Computed values

[r2SCAN+U] NiGe(BO₃)₂ [R-3], face: (0 0 1): overpotential of oxygen evolution = 0.99 V, free energy of the step from OH to O = 2.22 eV, free energy of adsorbed OH = 1.48 eV